First-principles data

HSE predicts that Ti2In2N in R-3m has a calculated band gap of 0.00 eV.

GGA-PBEsol gives Ni on the Pt site (site 3 of 5) in Pt5Co in Amm2, #38 (1 in 30) a substitution energy of -0.23 eV.

HSE gives the (100) facet of AlNiRhY2 in Imm2, #44 (4.1 Å film) a calculated band gap of 0.00 eV.

vdW-DF-cx predicts that Ca2Ir4ZnGa3 in P-4m2 has a density of states within about 0.4 eV of the Fermi level of 0.388 states/eV per atom.

r²SCAN gives a neutral B interstitial in Mn2CoPtNi8 in P2/m (24-atom cell) a density of states within about 0.4 eV of the Fermi level of 0.783 states/eV per atom, a spin polarisation near the Fermi level of -45.72 %, a net spin moment of the cell of 28.09 μB and a largest spin moment on one atom of 3.571 μB.

BEEF-vdW gives Ti on the Nb site in NbSc2LiO6 in R3, #146 (1 in 4) a net spin moment of the cell of 0.998 μB.

MGGAC gives the (100) facet of ZnIr3 in Imm2, #44 (5.4 Å film) a work function of 4.93 eV.

HSE gives NbMnCd2O6 in C2, #5 (remark: not the ground state) a net moment of 0.40 μB/atom.

LDA gives a 2D form of VOF3 (vanadium trifluoride oxide) in P21/c, #14 (1 layer) an ionization energy of 9.93 eV.

HISS gives the (010) facet of NbYN2O in Pmc21, #26 (12.3 Å film) an electron affinity of 2.74 eV.

MACE-MPA-0 (machine-learned potential) predicts that CrMn4Ti3 in Im-3m, #229 has an energy of mixing from Ti3Cr5 and Ti3Mn5 in the Im-3m structure of -82.53 meV/atom, a Poisson's ratio (Hill average) of 0.331, a longitudinal speed of sound in a polycrystal of 6.511 km/s, a transverse speed of sound in a polycrystal of 3.271 km/s and an elastic Debye temperature of 466.9 K.

r²SCAN+rVV10 predicts that As on the Te site (site 2 of 3) in MoTe2 (molybdenum(IV) telluride) in P-6m2, #187 (16.7% As) has a lattice constant a of 3.538 Å, a lattice constant c of 20.77 Å, a mean distance from the doped site to its 3 nearest neighbours of 2.497 Å and a change in volume per atom of -5.765 %.

rVV10 predicts that a neutral vacancy on the Ga sublattice (site 6 of 6) in Ga6Se5S in P3m1, #156 (36-atom cell, from the pure elements) has a defect formation energy of 2.61 eV.

GGA-PBEsol predicts that ZnGeO3 in Ibam has a mean electron mass of 0.31 m_e.

r²SCAN predicts that MoV3B4 in Pm, #6 has a bulk modulus of 297 GPa.

SevenNet-0 (machine-learned potential) predicts that Cr2Sc2CSi2 in C2/m, #12 (remark: without LO-TO splitting) has a top optical phonon of 926 cm-1.

r²SCAN+D3(BJ)-ATM predicts that B on the C site (site 1 of 2) in La2NaC3O9F in P-6m2, #187 (1 in 9) has a net spin moment of the cell of 1 μB and a largest spin moment on one atom of 0.202 μB.

r²SCAN+rVV10 gives the (11-20) surface of BaReF6 in R-3m (3.7 Å film) a largest spin moment on one atom of 1.764 μB.

LDA predicts that Fe substituting for Ni (site 2 of 2) in α-NiMoO4 in C2/m (1 in 4) (remark: doubtful: it includes the strain energy of another functional's geometry) has a substitution energy of -0.80 eV.

HSE06+D3 predicts that a 2D form of SnTeS4 in P2/m, #10 (1 layer) has a cleavage energy of 0.21 J/m2.

HSE gives the (110) facet of GaRu5Ti4 in P4/mmm, #123 (4.3 Å film) a calculated band gap of 0.00 eV.

HSE gives neutral Nb on the Pd site (site 1 of 5) in AlPd14Nb in P4/mmm, #123 (32-atom cell) a density of states within about 0.4 eV of the Fermi level of 0.484 states/eV per atom.

SevenNet-0 (machine-learned potential) predicts that a neutral vacancy on the Ga sublattice (site 2 of 6) in Al2Ga6As3Sb5 in Pm, #6 (32-atom cell, from the pure elements) has a defect formation energy of 1.29 eV.

PBEsol+DMFT predicts that CuMg4Se5 in Immm, #71 has a largest lasting moment of a d shell in the paramagnet of 0.038 μB, a largest instantaneous moment of a d shell of 0.427 μB and a mass enhancement of the quasiparticles of 1.014.